Computed values

[DFT (LDA)] CoIrSi2 (No. 4): enthalpy of formation = -0.69 eV per atom
[WC] C15 ZrCo2: electronic density of states near the Fermi level (within about 0.2 eV) = 1.306 states/eV per atom, maximum local spin moment = 0.000 μ_B
[DFT (PBEsol)] Hf2Ti3N5 (No. 71), under biaxial strain of +1.5% in the (010) plane: calculated energy gap = 0.00 eV
[CHGNet 0.3.0 (machine-learned potential)] HgGaSn2O6 (No. 146), under biaxial strain of +2% in the (0001) plane: strain-induced change in total energy = 6.580 meV/atom, average in-plane stress (σ_xx + σ_yy)/2 (tensile > 0) = 4.099 GPa
[GFN1-xTB (tight binding)] PbGeSi4N8 (No. 216): orientationally averaged effective hole mass (harmonic average) = 0.536 m0, polycrystalline shear modulus in the Voigt-Reuss-Hill approximation = 133.9 GPa, modulus of elasticity (Hill average) = 324.6 GPa, single-crystal elastic constant C11 = 336.1 GPa, single-crystal elastic constant C12 = 113.9 GPa
[DFT (PBE)] Cu2AlGaO4 (No. 164): single-crystal elastic constant C33 = 485.7 GPa, single-crystal elastic constant C44 = 33.82 GPa, Poisson's ratio (Hill) = 0.313, polycrystalline longitudinal elastic wave velocity v_l = 6.729 km/s, S-wave velocity of the polycrystalline material = 3.510 km/s, θ_D^el = 528.2 K
[DFT (PBEsol)] NaInSe2 (No. 166), uniaxial strain ∥ [1-100]: +1.2%: calculated energy gap = 0.97 eV
[vdW-DF2] Ba2SrTi3O9 (No. 164), ε = -3% along [11-20], all other strain components zero: orientationally averaged effective hole mass (harmonic average) = 1.200 m0
[DFT (LDA)] WMoTe4, two-dimensional (2D) nanosheet, biaxial in-plane strain ε = +0.8%: calculated lowest direct band-gap energy E_dir = 1.146 eV
[DFT (PBE)] Ge3SiO8 (C2), +1.6% biaxial strain in the (010) plane: low-frequency dielectric constant = 5.1
[DFT (PBEsol)] Li2TaNbO6 (R3), -4.5% uniaxial strain along [11-20]: average lateral strain = 1.091 %
[LDA+U] Cu2ZnSnO4 (P-3m1): magnetic moment per atom = 0.00 μB per atom
[DFT (PBEsol)] mu-Nb7Co6, under biaxial strain of +1.5% in the (0001) plane: electronic density of states near the Fermi level (within about 0.4 eV) = 1.127 states/eV per atom
[DFT (PBEsol)] platinum (Pt) (No. 225): single-crystal elastic constant C44 = 80.48 GPa; vs observed: C44 76.5 GPa (fcc)
[DFT (PBEsol)] BeMnSeS (No. 25) (remark: not the ground state): density = 3.837 g cm⁻³, average nearest-neighbour interatomic distance = 2.232 Å, cell parameter a = 3.652 Å, b = 3.752 Å, cell length c = 5.525 Å, mean distance d_avg of the 4 nearest atoms from the Mn site = 2.432 Å
[DFT (PBEsol)] Hg4CI4 (No. 139): volume per atom = 25.5 A^3/atom
[MACE-MPA-0 (machine-learned potential)] PbGe3Se3Te (No. 123): polycrystalline shear modulus in the Voigt-Reuss-Hill approximation = 27.16 GPa, modulus of elasticity (Hill average) = 69.15 GPa, single-crystal elastic constant C11 = 132.8 GPa, single-crystal elastic constant C12 = 9.96 GPa, single-crystal elastic constant C13 = 11.22 GPa, single-crystal elastic constant C33 = 126.4 GPa
[DFT (PBEsol)] Hf2ZrN2 (No. 166): electronic density of states near the Fermi level (within about 0.2 eV) = 0.377 states/eV per atom
[DFT (PBEsol)] PbBiFeTiO6 (No. 44): average electron effective mass = 1.44 m0
[DFT (PBEsol)] CaSrTi2O6 (No. 25): enthalpy of formation = -3.25 eV per atom
[DFT (PBE)] TiTaSi2 (P-6m2), +2.4% uniaxial strain along [001]: electronic density of states near the Fermi level (within about 0.2 eV) = 0.509 states/eV per atom, ⟨v_F⟩ = 5.637 10⁵ m/s
[PET-MAD-S 1.6 (machine-learned potential)] InGa2As3 (No. 8): total energy minus that of the Pm configuration in which 50% of pairs are unlike = 6.460 meV/atom
[DFT (PBE)] Mn3PdN (No. 221), at the lattice parameters of Mn3NiN: magnetic moment per atom = 0.00 μB per atom
[DFT (PBEsol)] PbSn4Se5 (No. 139): lowest zone-centre optic mode frequency (negative when imaginary) = 28.51 cm-1